1. frankdicksonite (BaF2), uniaxial [001] strain of -1.2%: WC elastic strain energy 0.588 meV/atom, uniaxial tensile stress (negative in compression) -0.796 GPa
2. B1 MgO, +3.38% shear deformation between [001] and [110]: PBE+D3(BJ) elastic strain energy 5.129 meV/atom, τ 5.112 GPa
3. zinc-blende InP (F-43m), +2% biaxial strain in the (111) plane, other dimensions held: PW91 elastic strain energy 9.195 meV/atom, mean in-plane stress σ_∥ (positive = tensile) 2.695 GPa
4. antifluorite Na2Se (Fm-3m), -3% uniaxial strain along [001]: LDA elastic strain energy 3.253 meV/atom, uniaxial tensile stress (negative in compression) -1.236 GPa
5. MgZnO2 (R3m), uniaxial [11-20] strain of +2.25%: PBE+D3 elastic strain energy 1.956 meV/atom, uniaxial tensile stress (negative in compression) 2.203 GPa
6. HfSiC2 (P3m1), uniaxial [1-100] strain of -2.4%, laterally clamped: SevenNet-0 (machine-learned potential) elastic strain energy 7.515 meV/atom, uniaxial tensile stress (negative in compression) -7.876 GPa
7. SnSi3 (P3m1), (0001)-plane biaxial strain: -1%: LAK elastic strain energy 2.926 meV/atom, mean in-plane stress σ_∥ (positive = tensile) -1.934 GPa
8. Al2PAs (P3m1), +3.6% biaxial strain in the (0001) plane: PET-MAD-S 1.6 (machine-learned potential) elastic strain energy 29.21 meV/atom, mean in-plane stress σ_∥ (positive = tensile) 5.666 GPa